bixbyite In<sub>2</sub>O<sub>3</sub> (space group Ia-3, #206), Zn on the In site adjacent to a F interstitial, charge -1, spin 1/2, on the In site with 6 O at a mean 2.18 Å, about C1 symmetry, nucleus: In with 6 O at 2.13 to 2.27 Å, 2.27 Å from the atom with the most spin by PBEsol on HSE06 geometries → e²Qq/h of ¹¹⁵In 90.5 MHz, atomic spin population (Voronoi partitioning) -0.004 electrons